Simulation summary

CdSb-type zinc monoantimonide, -2% uniaxial strain along [100]
functional: r²SCAN+rVV10
energy relative to the unstrained cell: 2.670 meV/atom
uniaxial stress, positive in tension: -1.791 GPa

tetragonal ScTaPd6 (#123), +1.5% uniaxial strain along [001]
functional: CHGNet 0.3.0 (machine-learned potential)
energy relative to the unstrained cell: 0.569 meV/atom
uniaxial stress, positive in tension: 0.759 GPa

cadmium(II) telluride, -0.5% uniaxial strain along [001]
functional: PET-OMAD-S (machine-learned potential)
energy relative to the unstrained cell: 0.043 meV/atom
uniaxial stress, positive in tension: -0.097 GPa

wurtzite beryllia, +0.8% uniaxial strain along [0001]
functional: PBEsol+D3(BJ)
energy relative to the unstrained cell: 0.721 meV/atom
uniaxial stress, positive in tension: 3.796 GPa

cubic CoAl3 (#221), +1.2% uniaxial strain along [111]
functional: SevenNet-l3i5 (machine-learned potential)
energy relative to the unstrained cell: 0.787 meV/atom
uniaxial stress, positive in tension: 1.541 GPa

LuInGa2O6 (P-3m1), -3% biaxial strain in the (0001) plane, other dimensions held
functional: PBE+D3
energy relative to the unstrained cell: 28.55 meV/atom
mean in-plane stress, positive in tension: -13.63 GPa

monoclinic ZrGeSi2O8 (#5), -3% biaxial strain in the (100) plane
functional: DFT (PBEsol)
energy relative to the unstrained cell: 3.074 meV/atom
mean in-plane stress, positive in tension: -0.726 GPa

tetragonal Hf3CrC2N2 (#99), -1% biaxial strain in the (001) plane
functional: PET-OMat-S (machine-learned potential)
energy relative to the unstrained cell: 4.002 meV/atom
mean in-plane stress, positive in tension: -5.677 GPa